We ran DFT-HSE06 on a substitutional nitrogen impurity at the oxygen site (site 1 of 4) in CdZn6O7 in C2 (doped with 14.3% nitrogen) and found that its lattice constant a is 10.29 Å, its lattice constant b is 4.672 Å, its lattice constant c is 7.371 Å, its mean distance from the doped site to its 4 nearest neighbours is 2.057 Å and its change in volume per atom is 0.682 %. When the (11-20) surface of Nb2CN in P-6m2 (4.5 Å film) is calculated with DFT-PBEsol, the surface energy is 3.2 J/m². We ran DFT-PBEsol on Mn4RhCo3 in I4/mmm and found that its density of states within about 0.4 eV of the Fermi level is 0.838 states/eV per atom, its spin polarisation near the Fermi level is 70.36 % and its largest spin moment on one atom is 2.809 μB. When a substitutional bromine impurity at the sulfur site (next to 2 Te and 1 Zr) in a sheet of ZrTeS4 (substitution level 1/48) is calculated with DFT-HSE06 (remark: doubtful: the cells may differ in a second way, such as a distortion that only some of them made, so their differences needn't come from the stated change), the computed widest gap near the Fermi level is 1.597 eV. We ran DFT-HSE06 on L12 Au3Cu and found that its computed band gap is 0.0 eV. Measurements on it find a band gap of 0 eV (ordered L1_2, metallic, no gap). We ran PBEsol+DMFT on a substitutional tin impurity at the aluminum site in MnIr3Al2 in P4/mmm (substitution level 1/8) and found that its largest lasting moment of a d shell in the paramagnet is 3.893 μB and its largest instantaneous moment of a d shell is 4.003 μB. We ran DFT-PBEsol on ordered Sr0.5Ca0.5TiO3 in I-42m and found that its energy of formation is -3.2 eV per atom. When Rh2Ag2Cu10TaAl in Fmm2 is calculated with DFT-PBEsol, the mean distance from Ta to its 12 nearest neighbours is 2.641 Å. When Zr substituting for Ti in TiV3In2C2 in P3m1 (1 in 4) is calculated with PET-OMat-S (machine-learned potential), the substitution energy is 0.4 eV. We ran DFT-PBEsol on silver thiophosphate in Pmn21 and found that its energy of formation is -0.2 eV per atom. When the (010) face of VAu in P21/m (8.2-Å-thick slab) is calculated with MACE-MPA-0 (machine-learned potential) (remark: doubtful), the surface energy is 1.1 J/m². When Pt2SeSO8 in Amm2 is calculated with DFT-PBEsol, the volume is 12 Å³ per atom. When the (11-20) face of CaSnTeO6 in P312 (7.9-Å-thick slab) is calculated with DFT-PBEsol, the computed band gap is 1.4 eV. When the (110) face of IrNiCu2 in P4mm (5.5-Å-thick slab) is calculated with HSE12s, the computed band gap is 0.0 eV. When the (001) face of PdAu4Ag4 in I4/mmm (4.0-Å-thick slab) is calculated with DFT-HSE06, the work function is 4.8 eV. When cubic perovskite rubidium calcium hydride is calculated with DFT-r2SCAN, the bulk modulus is 26 GPa.